PbSe₆Sn₅ (C2/m, monoclinic) | DFT-r2SCAN | lowest optical phonon at the zone centre (negative if imaginary): -50.01 cm⁻¹